Computed values

Ge4 Mo1 Si4 Ti2 W1 in C222 by BLYP → electronic DOS in a window of about ±0.4 eV centered on the Fermi energy 0.381 states/eV per atom
Cd5 S5 Te1 Zn1 in P3m1, Ga_Cd (site 1 of 5), 1 out of 20 by DFT-r2SCAN (remark: doubtful: the moment doesn't fit the electron count, so bands are partly filled on this k-mesh) → total magnetic moment per cell 0.556 μ_B, largest atomic spin magnetic moment 0.071 μ_B